DFT results

Crystal  System  Method  ZPE correction to E_ads (before reaction) [eV]  Zero-point term in the energy of reaction, referenced to the separated reactants [eV]
Si(100)-(2×1), with one Cl on each dimer atom  etch step (*Si)2(*SiCl)SiCl + Cl2(g) → (*Si)2SiCl2 + *SiCl2 (Cl2 breaking the Si-Si dimer bond; biaxially strained by -2%), 1.14 nm² cell  r2SCAN+rVV10  0.01  0.05